crystal, symmetry, theory, remark, formation energy referenced to the C2/m phases of CsMgTlTe2 and CsMgKTe2 [meV atom⁻¹]
monoclinic Cs2Mg2KTlTe4, Cm, PBEsol+D3(BJ), doubtful: it includes the strain energy of another functional's geometry, 2.564